{"compound": "Ta2W3Mo2", "space_group": "#12", "system": "point defect Mo_Ta (q = 0), 28-atom cell", "method": "DFT-r2SCAN", "electronic DOS in a window of about ±0.4 eV centered on the Fermi energy [states/eV per atom]": 0.462}
{"compound": "Fr5RbH2Cl4", "space_group": "#8", "system": "middle pair", "method": "PET-MAD-S 1.6 (machine-learned potential)", "pair interaction energy E_int (negative values indicate attraction) [eV]": 0.065}
{"compound": "CrRh3", "space_group": "#194", "system": "point defect Ni_Cr, 25% Ni", "method": "PBEsol+DMFT", "long-time d-shell moment in the paramagnet (maximum over sites) [μB]": 0.871, "maximum equal-time d-shell moment [μB]": 2.321}
{"compound": "Mg4NbSbAs6", "space_group": "#8", "method": "DFT-r2SCAN", "median optical transition energy [eV]": 3.049}
{"compound": "YSc3Cu4", "space_group": "P4/mmm", "system": "neutral Y-on-Sc antisite (site 1 of 3), 32-atom cell, from the pure elements", "method": "DFT-r2SCAN", "formation energy [eV]": 0.3}
{"compound": "RuPd3Ni2", "space_group": "#10", "method": "HSE12", "electronic DOS in a window of about ±0.4 eV centered on the Fermi energy [states/eV per atom]": 0.744}
{"compound": "CoSb2O3Br2", "system": "point defect Cl_O (site 2 of 2) in a sheet, 1 in 12", "method": "r²SCAN+rVV10", "remark": "not the ground state; doubtful", "CBM depth below vacuum [eV]": 4.0}
{"compound": "KScSe2", "space_group": "#166", "system": "point defect Se_i (q = 0), 28-atom cell, from the pure elements", "method": "r²SCAN+rVV10", "formation energy [eV]": 2.0}
{"compound": "L10 VIr", "system": "point defect Ta_V, 1 in 16", "method": "DFT-PBEsol", "electronic DOS in a window of about ±0.4 eV centered on the Fermi energy [states/eV per atom]": 1.026}
{"compound": "Nb2PtGa3", "space_group": "#194", "system": "point defect V_Nb (q = 0), 36-atom cell, from the pure elements", "method": "PET-OMAD-S (machine-learned potential)", "formation energy [eV]": 2.2}
{"compound": "ScTi4Ir5", "space_group": "#123", "method": "optPBE-vdW", "remark": "doubtful: it includes the strain energy of another functional's geometry", "formation enthalpy [eV per atom]": -0.9}
{"compound": "W2MoGe2Si4", "space_group": "I4mm", "system": "(110) surface, 6.9 Å film", "method": "DFT-r2SCAN", "mean NN distance [Å]": 2.531, "extent of the slab's atomic coordinates along the surface normal [Å]": 5.016, "minimum distance between any two atoms [Å]": 2.440}
{"compound": "SrPt5", "space_group": "P6/mmm", "system": "neutral Pt vacancy (8-fold site), 36-atom cell", "method": "DFT-r2SCAN", "electronic DOS in a window of about ±0.4 eV centered on the Fermi energy [states/eV per atom]": 0.678}
{"compound": "Y3Pd4Ga4", "space_group": "C2/m", "system": "neutral Ga-on-Pd antisite (9-fold site), 33-atom cell", "method": "DFT-r2SCAN", "average outward movement of the atoms coordinating the defect site [Å]": 0.019, "maximum displacement of a host atom from its unrelaxed position [Å]": 0.101}
{"compound": "Co5Ge", "space_group": "#65", "system": "point defect V_Co (q = 0) (site 3 of 3), 36-atom cell, Co-rich", "method": "DFT-r2SCAN", "formation energy [eV]": 1.4}
{"compound": "fluorite-type PtSn2", "space_group": "Fm-3m", "system": "Lu substituting for Sn, 1 in 16", "method": "DFT (LDA)", "electronic DOS in a window of about ±0.4 eV centered on the Fermi energy [states/eV per atom]": 0.372}
{"compound": "KBa3Ru2O9", "space_group": "#164", "system": "point defect P_O (5-fold site), 1 in 18", "method": "PBEsol+DMFT", "remark": "not the ground state", "long-time d-shell moment in the paramagnet (maximum over sites) [μB]": 1.964, "maximum equal-time d-shell moment [μB]": 2.401}
{"compound": "Ca3CoRhO6", "space_group": "#167", "system": "point defect Ca_Co (q = 0), 44-atom cell", "method": "DFT-r2SCAN", "average outward movement of the atoms coordinating the defect site [Å]": 0.183, "maximum displacement of a host atom from its unrelaxed position [Å]": 0.189}
{"compound": "CoFe", "space_group": "#99", "expt.": "CoFe (Pm-3m): ordered moment 2.9 μB (for Fe)", "method": "DFT-r2SCAN", "electronic DOS in a window of about ±0.4 eV centered on the Fermi energy [states/eV per atom]": 0.436, "near-EF spin polarization [%]": -41.76, "largest single-site spin moment (m_max) [μB]": 3.078}
{"compound": "NbS2F2", "space_group": "#2", "method": "PET-MAD-S 1.6+D3(BJ) (machine-learned potential)", "remark": "without LO-TO splitting", "highest Γ-point phonon frequency [cm⁻¹]": 583}
{"compound": "La2MoO6", "space_group": "#14", "system": "point defect La_i (q = 0), 36-atom cell", "method": "DFT-PBEsol", "remark": "doubtful: the cell isn't fully relaxed", "total spin moment ms of the cell [μB]": 1, "largest single-site spin moment (m_max) [μB]": 0.430}
{"compound": "Mg2Zn2S3Te", "space_group": "#156", "system": "point defect V_Mg (q = 0) (next to 1 S and 3 Te), 32-atom cell", "method": "PBE0", "remark": "doubtful", "calculated widest band gap in the vicinity of the Fermi level [eV]": 0.920, "total spin moment ms of the cell [μB]": 0.500, "largest single-site spin moment (m_max) [μB]": 0.139}
{"compound": "NaLa2TlSe3S", "space_group": "#6", "method": "DFT-PBEsol", "B0 [GPa]": 39}
{"compound": "(110)-oriented TiVC surface", "space_group": "#109", "system": "6.4 Å film", "method": "DFT-r2SCAN", "work function φ [eV]": 4.2}
{"compound": "M'-yttrium tantalate", "system": "point defect Fe_Ta, 1 in 4", "method": "GAM", "total spin moment ms of the cell [μB]": 3, "largest single-site spin moment (m_max) [μB]": 2.444}
{"compound": "Y4CuSeS2", "space_group": "#10", "system": "point defect Ta_Y (next to 2 Cu, 3 S and 1 Se), 1 in 16", "method": "DFT-r2SCAN", "unit-cell edge length a [Å]": 6.918, "unit-cell parameter b [Å]": 3.883, "lattice parameter c [Å]": 6.900, "average distance from the impurity site to the 6 nearest atoms [Å]": 2.647, "atomic volume change ΔΩ/Ω0 [%]": -1.869}
{"compound": "Ti6In2N", "space_group": "#123", "system": "point defect Pb_In, 1 in 8", "method": "DFT-r2SCAN", "electronic DOS in a window of about ±0.4 eV centered on the Fermi energy [states/eV per atom]": 1.098}
{"compound": "chalcopyrite GaAs0.5Sb0.5", "method": "DFT-HSE06", "mean atomic volume [A^3/atom]": 26}
{"compound": "Pb4Hf2Ti2SeO11", "space_group": "#1", "system": "close pair", "method": "SCAN+rVV10", "remark": "doubtful: it includes the strain energy of another functional's geometry", "pair interaction energy E_int (negative values indicate attraction) [eV]": -1.411}
{"compound": "(010)-oriented Sr2NiGe2 surface", "space_group": "#12", "system": "4.3 Å film", "method": "PET-OMAD-S (machine-learned potential)", "surface energy σ [J/m^2]": 0.6}
{"compound": "ordered InSe0.75S0.25", "system": "point defect Ga_In (site 1 of 4) in a sheet, 6.25% Ga", "method": "r²SCAN+D4", "calculated widest band gap in the vicinity of the Fermi level [eV]": 2.062, "calculated occupied-unoccupied gap [eV]": 2.062}
{"compound": "Sc5Pd4Si6", "space_group": "#12", "method": "HISS+SOC", "electronic DOS in a window of about ±0.4 eV centered on the Fermi energy [states/eV per atom]": 0.200}